Compound & Case & Theory & Remark & Phonon frequency at 50% cumulative lattice thermal conductivity [THz] & Phonon mean free path ℓ at which the normalised accumulated κ is 50% [nm] \\
\hline
wurtzite OZn & substitutional Ba on the Zn site, neutral defects, 1 × 10²⁰ cm⁻³, 300 K, RTA & r2SCAN + T-matrix and Boltzmann transport & this method missed its lab check; may not be converged in the phonon mesh & 2.7 & 35 \\